Relaxed structures from a DFT study of the etch step *InBr + Br2(g) → *InBr-Br + Br (on 1 P), where Br is shared with In (Br2 splitting its Br-Br bond; once the site has reacted with 1 Br2) on bare InP(110)

They can include metastable forms and reference structures, such as a clean host or a free molecule. Learned potentials proposed many of the starting structures, and made any amorphous part.

A slab (Br4In30P30), relaxed in r2SCAN+rVV10 with the first 24 atoms held:
64
Lattice="12.4857 0 0 0 11.7716 0 0 0 25" pbc="T T F"
P 2.082 1.655 6
P 6.243 1.657 6.001
P 10.404 1.655 6
P 2.081 7.543 6.002
P 6.243 7.545 6.001
P 10.405 7.543 6.002
In 0 0.414 6.651
In 4.163 0.413 6.651
In 8.323 0.413 6.651
In 0 6.3 6.651
In 4.162 6.301 6.651
In 8.323 6.301 6.651
In 2.083 2.927 8.23
In 6.243 2.928 8.231
In 10.403 2.927 8.23
In 2.08 8.813 8.234
In 6.243 8.815 8.232
In 10.406 8.813 8.234
P 0 4.403 8.308
P 4.162 4.407 8.311
P 8.323 4.407 8.311
P 0 10.293 8.313
P 4.161 10.292 8.313
P 8.325 10.292 8.313
P 6.236 1.436 10.321
P 2.073 1.495 10.385
P 10.415 1.489 10.383
In 0.008 5.892 10.389
In 4.146 5.92 10.384
In 8.333 5.931 10.375
P 2.071 7.419 10.405
P 6.238 7.417 10.406
P 10.422 7.408 10.394
In 4.124 11.749 10.421
In 0.007 11.751 10.425
In 8.349 11.762 10.391
In 6.24 3.02 12.292
P 0.015 4.38 12.447
P 4.131 4.394 12.436
P 8.346 4.405 12.418
In 10.424 2.915 12.521
P 0.004 10.333 12.54
P 4.151 10.312 12.53
P 8.331 10.265 12.476
In 2.076 2.859 12.566
In 2.065 8.809 12.598
In 6.213 8.804 12.6
In 10.446 8.798 12.575
In 8.568 0.356 14.124
In 4.172 6.249 14.136
In 8.307 6.253 14.121
In 12.478 6.253 14.128
P 6.258 1.455 14.337
In 12.479 0.31 14.415
In 3.967 0.193 14.456
P 2.047 1.735 14.837
P 10.437 1.774 14.818
P 2.08 7.465 14.785
P 6.244 7.497 14.8
P 10.389 7.486 14.78
Br 6.341 2.986 15.979
Br 12.117 10.43 16.616
Br 4.708 10.679 16.718
Br 2.128 10.472 16.926

A slab (Br4In30P30), relaxed in r2SCAN+rVV10 with the first 24 atoms held:
64
Lattice="12.4857 0 0 0 11.7716 0 0 0 25" pbc="T T F"
P 2.082 1.655 6
P 6.243 1.657 6.001
P 10.404 1.655 6
P 2.081 7.543 6.002
P 6.243 7.545 6.001
P 10.405 7.543 6.002
In 0 0.414 6.651
In 4.163 0.413 6.651
In 8.323 0.413 6.651
In 0 6.3 6.651
In 4.162 6.301 6.651
In 8.323 6.301 6.651
In 2.083 2.927 8.23
In 6.243 2.928 8.231
In 10.403 2.927 8.23
In 2.08 8.813 8.234
In 6.243 8.815 8.232
In 10.406 8.813 8.234
P 0 4.403 8.308
P 4.162 4.407 8.311
P 8.323 4.407 8.311
P 0 10.293 8.313
P 4.161 10.292 8.313
P 8.325 10.292 8.313
P 6.237 1.464 10.334
In 8.343 0.003 10.389
P 2.074 1.51 10.392
P 10.414 1.505 10.399
In 4.167 5.903 10.392
In 8.324 5.911 10.39
In 12.478 5.873 10.401
P 2.074 7.378 10.372
P 6.242 7.412 10.409
P 10.413 7.392 10.388
In 0.005 11.765 10.411
In 4.134 11.768 10.411
In 6.213 3.002 12.353
In 10.419 2.934 12.549
P 0.022 4.395 12.483
P 4.128 4.438 12.478
P 8.327 4.4 12.456
In 2.132 8.832 12.481
P 0.005 10.278 12.506
P 8.321 10.264 12.454
P 4.174 10.352 12.513
In 2.1 2.878 12.581
In 6.202 8.805 12.603
In 10.41 8.781 12.562
In 8.515 0.341 14.122
In 12.461 6.309 14.126
In 0.029 0.411 14.173
In 4.179 6.274 14.227
In 8.278 6.262 14.153
P 6.212 1.42 14.381
In 3.925 0.077 14.592
P 2.039 1.716 14.837
P 10.446 1.698 14.823
P 10.365 7.513 14.788
P 2.031 7.611 14.773
P 6.246 7.553 14.832
Br 6.386 2.966 15.998
Br 2.652 5.333 16.404
Br 4.288 10.402 16.608
Br 3.145 3.572 18.031

A slab (Br4In30P30), relaxed in r2SCAN+rVV10 with the first 24 atoms held:
64
Lattice="12.4857 0 0 0 11.7716 0 0 0 25" pbc="T T F"
P 2.082 1.655 6
P 6.243 1.657 6.001
P 10.404 1.655 6
P 2.081 7.543 6.002
P 6.243 7.545 6.001
P 10.405 7.543 6.002
In 0 0.414 6.651
In 4.163 0.413 6.651
In 8.323 0.413 6.651
In 0 6.3 6.651
In 4.162 6.301 6.651
In 8.323 6.301 6.651
In 2.083 2.927 8.23
In 6.243 2.928 8.231
In 10.403 2.927 8.23
In 2.08 8.813 8.234
In 6.243 8.815 8.232
In 10.406 8.813 8.234
P 0 4.403 8.308
P 4.162 4.407 8.311
P 8.323 4.407 8.311
P 0 10.293 8.313
P 4.161 10.292 8.313
P 8.325 10.292 8.313
P 6.237 1.439 10.333
P 2.076 1.495 10.376
P 10.413 1.496 10.385
In 0.007 5.912 10.374
In 4.165 5.911 10.395
In 8.315 5.908 10.397
P 2.084 7.415 10.404
P 6.241 7.424 10.419
P 10.405 7.399 10.389
In 4.128 11.748 10.421
In 0.004 11.758 10.414
In 8.35 11.766 10.383
In 6.241 2.96 12.35
P 0.013 4.401 12.416
P 8.321 10.275 12.442
In 2.086 2.903 12.523
In 10.425 2.94 12.513
P 4.159 4.396 12.47
P 8.326 4.394 12.473
P 0.005 10.312 12.529
P 4.152 10.347 12.532
In 2.1 8.811 12.594
In 6.199 8.819 12.623
In 10.419 8.794 12.562
In 12.476 6.262 14.104
In 8.625 0.278 14.175
In 0.022 0.464 14.18
In 4.158 6.274 14.167
In 8.294 6.284 14.158
P 6.182 1.357 14.478
In 3.818 0.093 14.572
P 2.017 1.812 14.806
P 10.459 1.779 14.807
P 2.057 7.49 14.793
P 6.227 7.523 14.829
P 10.399 7.506 14.776
Br 6.276 3.038 15.966
Br 7.208 11.119 16.286
Br 3.687 10.376 16.596
Br 8.162 9.507 17.836

A slab (Br4In30P30), relaxed in r2SCAN+rVV10 with the first 24 atoms held:
64
Lattice="12.4857 0 0 0 11.7716 0 0 0 25" pbc="T T F"
P 2.082 1.655 6
P 6.243 1.657 6.001
P 10.404 1.655 6
P 2.081 7.543 6.002
P 6.243 7.545 6.001
P 10.405 7.543 6.002
In 0 0.414 6.651
In 4.163 0.413 6.651
In 8.323 0.413 6.651
In 0 6.3 6.651
In 4.162 6.301 6.651
In 8.323 6.301 6.651
In 2.083 2.927 8.23
In 6.243 2.928 8.231
In 10.403 2.927 8.23
In 2.08 8.813 8.234
In 6.243 8.815 8.232
In 10.406 8.813 8.234
P 0 4.403 8.308
P 4.162 4.407 8.311
P 8.323 4.407 8.311
P 0 10.293 8.313
P 4.161 10.292 8.313
P 8.325 10.292 8.313
P 6.244 1.437 10.331
P 2.075 1.487 10.385
P 10.411 1.484 10.364
In 0.005 5.918 10.369
In 4.161 5.908 10.395
In 8.319 5.924 10.383
P 2.082 7.415 10.4
P 6.236 7.425 10.412
P 10.408 7.415 10.402
In 0 11.748 10.428
In 4.136 11.755 10.4
In 8.352 11.75 10.41
In 6.258 2.944 12.365
P 0.002 4.387 12.396
P 8.321 4.403 12.436
In 2.067 2.912 12.524
In 10.402 2.922 12.481
P 4.166 4.374 12.451
P 4.15 10.271 12.496
P 8.338 10.323 12.513
In 2.042 8.796 12.594
In 6.272 8.813 12.607
In 10.411 8.804 12.594
P 12.474 10.334 12.556
In 0.005 6.226 14.1
In 4.182 6.252 14.13
In 8.32 6.257 14.146
In 3.895 0.321 14.194
In 12.426 0.402 14.336
In 8.636 0.19 14.438
P 6.261 1.354 14.437
P 2.019 1.772 14.827
P 10.434 1.871 14.764
P 2.082 7.457 14.778
P 6.246 7.507 14.808
P 10.423 7.457 14.781
Br 6.186 2.94 16.032
Br 9.084 10.455 16.554
Br 11.909 10.523 16.73
Br 1.81 10.472 17.142
